Simulation summary

Ni2SeTe2 (space group P-1), (001) surface, 19.9 Å film by DFT-HSE06 → calculated energy gap 0.0 eV
Mg6VFeO8 (space group P4/mmm), neutral V-on-Mg antisite (site 3 of 3), 32-atom cell, from the pure elements by DFT-PBEsol → formation enthalpy 2.4 eV
FeIr3 (space group P4/mmm), Cd substituting for Ir (site 1 of 2), 1 in 24 by MACE-MPA-0 (machine-learned potential) → ΔE_sub 1.2 eV
Ta2V2CrMn (space group P4mm) by PBEsol+DMFT → largest paramagnetic-state d-shell local moment at long times 0.248 μB, largest unscreened (instantaneous) d-shell local moment 1.908 μB, quasi-particle mass in units of the bare band mass 1.212
Mg2Zn3S2Te3 (space group R3m) by SevenNet-l3i5 (machine-learned potential) → volume 27 Å³/atom
Hf5SSe9 (space group P1), I substituting for Se (site 7 of 9), 1 in 18 by HSE06+D3(BJ) → calculated largest spacing between adjacent energy levels near the Fermi level 1.150 eV, calculated highest occupied to lowest unoccupied eigenvalue gap 0.000 eV
Hf6NbC7 (space group R-3m), N_i^{×} defect, 42-site supercell by DFT-HSE06 → density of states within about 0.4 eV of the Fermi energy 0.184 states/eV per atom
Zr8Au (space group I4/mmm), (100) facet, slab thickness = 9.6 Å by r²SCAN+SOC → density of states within about 0.2 eV of the Fermi energy 1.216 states/eV per atom
Sc4Bi2O (space group I4/mmm), (100) facet, slab thickness = 10.7 Å by DFT-r2SCAN → density of states within about 0.2 eV of the Fermi energy 0.874 states/eV per atom
orthorhombic SrCuO2, Mo_Cu defect, 1 out of 8 by DFT-PBEsol (remark: doubtful) → ΔE_sub -0.4 eV
LaAgO (space group P4/nmm), (100) facet, slab thickness = 6.0 Å by DFT-HSE06 → calculated direct gap E_g,dir 0.271 eV
Cs2SeF4Cl2 (space group I4/m), (101) facet, slab thickness = 5.8 Å by DFT-PBEsol → electron affinity 2.9 eV
Pd4NiIn5 (space group P4/mmm) by HISS → calculated energy gap 0.0 eV
Cd2SnGeAs4 (space group I-4), (100) facet, slab thickness = 15.1 Å by rev-vdW-DF2 → electron affinity 4.1 eV
Ta4TiNb4 (space group Fmmm) by DFT-PBEsol → volume 17 Å³/atom
HfAuIn (space group I4/mmm), (110) facet, slab thickness = 4.8 Å by DFT-HSE06 → density of states within about 0.2 eV of the Fermi energy 0.632 states/eV per atom